| compound | symmetry | theory | calculated Eg (direct) [eV] |
|---|---|---|---|
| MgHfH6 | R3 | r²SCAN | 1.09 |
| FeKGeO4 | P321 | r2SCAN+U | 2.81 |